DFT results

Crystal & System & Functional & Remark & Result \\
\hline
gas-phase silylation Ru(acac)2(CO)2 + Si2H6 → Ru(SiH3)(acac)(CO)2 + SiH3OC(CH3)(CHC(CH3)(O)) & acac: acetylacetonate & r²SCAN-D4//ωB97X-D3(BJ) & not checked against measurements & H(products) − H(reactants) at 298 K -16.8 kJ mol⁻¹ \\
gas-phase reaction Al(OtBu)3 + H2O → Al(OH)(OtBu)2 + tBuOH & - & CCSD(T)//PBE0-D3(BJ) & not checked against measurements & molar enthalpy of reaction, Δ_rH_m, at 298 K 4.7 kJ mol⁻¹ \\
gas-phase reaction Ba(dmap)2 + H2O → Ba(OH)(dmap) + Hdmap & dmap: 1-dimethylamino-2-propoxo & PBE0-D3(BJ) & not checked against measurements & molar enthalpy of reaction, Δ_rH_m, at 298 K 40.2 kJ mol⁻¹; reaction entropy at 298 K and 1 bar 63 J/(mol K) \\
gas-phase reaction Ir(EtCp)(chd) → Ir(CH3)(chd) + cyclo[C(CH2)CHCHCHCH] & chd: 1,3-cyclohexadiene & ωB97M-V//PBE0-D3(BJ) & not checked against measurements & 298 K enthalpy of reaction 353.0 kJ mol⁻¹ \\